DFT results

Formula  Space group  System  Theory  Remark  Result
Ca2Cu6P5  I4/mmm, No. 139  -  r²SCAN  -  density of states within about 0.4 eV of the Fermi level 0.186 states/eV per atom
RuIr3O8  R-3  -1.6% biaxial strain in the (0001) plane  GGA-PBE  doubtful  density of states within about 0.4 eV of the Fermi level 0.590 states/eV per atom
LiMn2Te4  Fd-3m  spins alternating (001) planes  GGA-PBE  -  density of states within about 0.4 eV of the Fermi level 0.492 states/eV per atom; largest spin moment on one atom 3.405 μB; energy relative to the ferromagnetic start 12.30 meV per Mn atom
Zr2CN  P4/mmm  -  WC  -  density of states within about 0.4 eV of the Fermi level 0.266 states/eV per atom
Hf3NbO8  Amm2, No. 38  -  r²SCAN  doubtful  density of states within about 0.4 eV of the Fermi level 0.300 states/eV per atom
Hf2ZrNbO8  Pmm2  -  SCAN  doubtful  density of states within about 0.4 eV of the Fermi level 0.252 states/eV per atom
SnHf2MoS8  P3m1, No. 156  -  MS2  -  density of states within about 0.4 eV of the Fermi level 0.212 states/eV per atom
TiRuNi2Si8  P2/m  at 4 GPa  rSCAN  -  density of states within about 0.4 eV of the Fermi level 0.252 states/eV per atom
Sn7Ge2Si7  P3m1, No. 156  -  TPSS  -  density of states within about 0.4 eV of the Fermi level 0.162 states/eV per atom
Li2CrO3  Cc  -  GGA-PBE  -  density of states within about 0.4 eV of the Fermi level 0.372 states/eV per atom; spin polarisation near the Fermi level 99.91 %; largest spin moment on one atom 1.681 μB
HfTi2TaO8  Imm2, No. 44  -  r²SCAN  -  density of states within about 0.4 eV of the Fermi level 0.280 states/eV per atom; spin polarisation near the Fermi level 75.36 %; largest spin moment on one atom 0.518 μB
PtNiSi2  Pmc21  +1.6% biaxial strain in the (010) plane  GGA-PBE  doubtful: the average over energy may be far from the value at the Fermi level itself, and can even change the other way  density of states within about 0.4 eV of the Fermi level 0.283 states/eV per atom
RuV2WO10  Pmn21  +1% biaxial strain in the (001) plane  r²SCAN  doubtful: the average over energy may be far from the value at the Fermi level itself, and can even change the other way  density of states within about 0.4 eV of the Fermi level 0.226 states/eV per atom
CoZn5O6  P3m1, No. 156  -  GGA-PBE  doubtful  density of states within about 0.4 eV of the Fermi level 0.107 states/eV per atom; spin polarisation near the Fermi level -79.00 %
Si7C6Ge  Cm, No. 8  at 8 GPa  GGA-PBEsol  -  density of states within about 0.4 eV of the Fermi level 0.161 states/eV per atom
Li2Ni3NbO8  P63mc, No. 186  -4.5% biaxial strain in the (0001) plane  GGA-PBE  doubtful: the average over energy may be far from the value at the Fermi level itself, and can even change the other way  density of states within about 0.4 eV of the Fermi level 0.357 states/eV per atom; spin polarisation near the Fermi level 81.85 %